Calculations on Ca3 Cu7 Zn2 in R3̄m, rhombohedral with r2SCAN meta-GGA yield a ΔH_f of -0.15 eV/atom.